Calculated properties

## PbZn$_5$Te$_6$ (lead zinc telluride) [P3m1, #156]
DFT (LDA) results
remark: doubtful: it includes the strain energy of another functional's geometry
formation energy: -0.17 eV/atom

## Sc3Co2Ga [P4/mmm], spins ferromagnetic
DFT-PBEsol results
formation energy: -0.46 eV/atom

## RuNi$_2$Pt$_2$Pd intermetallic [P4/mmm, #123]
DFT-PBEsol results
formation energy: 0.00 eV/atom

## AgCd$_2$AlTe$_4$ (silver cadmium aluminum telluride) [I$\bar{4}$2m, #121]
DFT-PBEsol results
formation energy: -0.34 eV/atom

## Ba3V2O3S4 [P63]
DFT-PBEsol results
formation energy: -2.19 eV/atom

## PuCl3, sheet
DFT-r2SCAN results
formation energy: -2.44 eV/atom

## Sr$_4$ZnCdGe$_4$O$_2$S$_{12}$ [P$\bar{4}$, #81]
DFT-PBEsol results
formation energy: -1.28 eV/atom

## Ba$_7$Bi$_3$O$_2$ (barium bismuth oxide) [I4/mmm, #139]
SevenNet-l3i5 (machine-learned potential) results
formation energy: -1.50 eV/atom